Computed values

Bi2Te3O10 (C2/c, No. 15), -0.75% isotropic strain within the (001) plane by r2SCAN => longest distance from Bi to its first shell of neighbours 2.585 Å, strain normal to the (001) plane 0.373 %
AgIn8Bi2 (C2/m), -2.4% biaxial strain in the (100) plane by PBEsol => longest distance from Bi to its first shell of neighbours 3.789 Å, strain normal to the (100) plane 5.147 %
RuBi2O6 (C2/m), -1.6% biaxial strain in the (100) plane by r2SCAN => longest distance from Bi to its first shell of neighbours 2.629 Å, strain normal to the (100) plane 2.097 %
Eu2BiSb2 (Immm), +1% uniaxial strain along [010] by PBEsol => longest distance from Bi to its first shell of neighbours 3.285 Å, mean transverse strain -0.291 %